First-principles data

At the r2SCAN's bands with HSE06's correction to the gap (with spin-orbit coupling) level, trigonal SrCaZn4N4 in P-3m1 (temperature: 300, doping: 20) shows a theoretical bandgap including spin-orbit coupling (negative if the bands overlap) of 1.77 eV.